1. baddeleyite-type hafnium oxide, substitutional magnesium impurity at the hafnium site neighboring hydrogen in an interstitial position, total magnetic moment 1 μB for q = -2 and 0 μB for q = -3, metastable configuration at q = -2: DD-r2SCAN (remark: one charge is never the lowest (negative U); the pair isn't bound at some charges; one vibration describes it poorly; the carrier changes its orbital on the way; from an extrapolated curve; such barriers missed their lab check, and real ones can be far lower) classical e⁻ capture barrier (CCD curve crossing, q_initial = -2) 0.14 eV
2. β-Ga2O3 (space group C2/m), Hf on Ga's site next to a vacancy of O, on the Ga site with 6 O neighbours at a mean 2.00 Å and the O site with 3 Ga neighbours at a mean 1.87 Å, net spin 1 μB at charge +2 and 0 μB at charge +1, in a metastable form at charge +2: HSE06 hybrid DFT (remark: one charge is never the lowest (negative U); the pair isn't bound at some charges; the host also self-traps holes; such barriers missed their lab check, and real ones can be far lower) hole capture barrier Eb (classical, CCD, initial charge state q = +1) 0.01 eV, non-radiative hole-capture barrier by Marcus theory, starting from charge state +1 0.00 eV